Calculations on a surface O atom (bonded to 2 Al, and to Al of the adsorbate; level with the adsorbate-free surface's top heavy atom) beside the adsorbed product of the step O-AlMeCl* + O3 → O-AlCl(OOOMe)* (earlier: AlMe2Cl monomer binds at O-H and loses Me as CH4) on hydroxylated α-Al2O3(0001), with 15.3 bridging OH per nm² (coverage 0.73 per nm²) with r2SCAN+rVV10 (remark: the product may have lower forms) yield a shortest bond length O-Al of 1.79 Å, a longest bond length O-Al of 1.88 Å and a bond length O-Al (to the adsorbate) of 1.73 Å.